Calculated properties

crystal  case  functional  remark  result
orthorhombic (Pca2_1) ZrO2(111) ferroelectric capacitor with Ru(0001) electrodes at zero bias  6 cation planes thick, hcp Ru strained to fit the film, abrupt single-domain model, polarization counted from cubic fluorite, polarized from bottom to top, with one O vacancy just under cation plane 6 from the bottom (by its place in the cubic fluorite), on a site that is threefold in the bulk, one per 46 Å², neutral cell  LDA on r²SCAN+rVV10 geometries  not checked against measurements  ΔE_vac (ref. O2, 0 K, uncorrected) 4.88 eV
zero-bias junction of w-Al0.67Sc0.33N(0001) with Ti-terminated TiN(111) on both sides  8 cation planes thick, ordered alloy with zigzag chains of the rarer cation, rock-salt TiN strained to fit the film, abrupt single-domain model, polarized from bottom to top, with one N vacancy in the outermost layer at the bottom interface, one per 55 Å², neutral cell  LDA on r²SCAN+rVV10 geometries  not checked against measurements; the electrode is strained by up to 5.6%  ΔE_vac (ref. N2, 0 K, uncorrected) 3.56 eV
wurtzite AlN(0001) capacitor with short-circuited W(110) electrodes  8 cation planes thick, bcc W strained to fit the film, abrupt single-domain model, polarized from bottom to top, with one N vacancy in the outermost layer at the top interface, one per 42 Å², neutral cell  LDA on r²SCAN+rVV10 geometries  not checked against measurements  ΔE_vac (ref. N2, 0 K, uncorrected) 3.88 eV
shorted Hf0.5Zr0.5O2-based FeCAP (Pca21 phase, (111) orientation) with Pt(111) electrodes  6 cation planes thick, ordered alloy, fcc Pt strained to fit the film, abrupt single-domain model, polarization counted from cubic fluorite, polarized from bottom to top, with one O vacancy just above cation plane 1 from the bottom (by its place in the cubic fluorite), on a site that is fourfold in the bulk, one per 45 Å², neutral cell  r²SCAN+rVV10  not checked against measurements; an electrode reconstructed; includes a local reversal of the film's polarization  ΔE_vac (ref. O2, 0 K, uncorrected) 3.72 eV
orthorhombic (Pca2_1) HfO2(111) ferroelectric capacitor with Ru(0001) electrodes at zero bias  6 cation planes thick, hcp Ru strained to fit the film, abrupt single-domain model, polarization counted from cubic fluorite, polarized from bottom to top, with one O vacancy just under cation plane 3 from the bottom (by its place in the cubic fluorite), on a site that is fourfold in the bulk, one per 45 Å², neutral cell  r²SCAN+rVV10  not checked against measurements  ΔE_vac (ref. O2, 0 K, uncorrected) 6.74 eV; defect-induced Bader electron gain of the bottom electrode's own atoms 0.03; defect-induced change in total Bader electron population of the top electrode's host atoms 0.02
shorted Hf0.5Zr0.5O2-based FeCAP (Pca21 phase, (111) orientation) with Ir(111) electrodes  6 cation planes thick, ordered alloy, fcc Ir strained to fit the film, abrupt single-domain model, polarization counted from cubic fluorite, polarized from bottom to top, with one O vacancy in the outermost layer at the bottom interface, one per 45 Å², neutral cell  PBEsol on r²SCAN+rVV10 geometries  not checked against measurements  ΔE_vac (ref. O2, 0 K, uncorrected) 2.73 eV
a shorted capacitor of polar (Pca21) Hf0.5Zr0.5O2 (001) between CoAl(110) electrodes  8 cation planes thick, ordered alloy, CsCl-type CoAl strained to fit the film, abrupt single-domain model, polarization counted from cubic fluorite, polarized from bottom to top, with one O vacancy in the outermost layer at the top interface, one per 79 Å², neutral cell  PBEsol with a finer k-mesh on r²SCAN+rVV10 geometries  not checked against measurements; the electrode is strained by up to 6.9%; the defect may be spread over several sites  ΔE_vac (ref. O2, 0 K, uncorrected) 3.95 eV